crystal; case; functional; remark; initial-state Zn 1s binding-energy shift (relative to its element's mean in the defect-free film) [eV]; initial-state Zn 1s binding-energy shift (relative to the same atom without the defect) [eV]
low-density a-InGaZnO4 (ρ = 5.53 g/cm³); "Zn atom (bonded to 4 O; 3.22 Å from the defect) at an O vacancy holding one H (charge +1; as H on metal; the missing O was bonded to 2 In and 1 Ga; nearest metals Ga at 2.0 Å, In at 2.1 Å, In at 2.7 Å, Ga at 3.0 Å and Zn at 3.3 Å)"; DFT-r2SCAN; "not checked against measurements; a learned potential made the glass; without the cell's charged background, about 0.2 eV higher per unit of positive charge; with the core hole its sign may differ"; 0.11; 0.09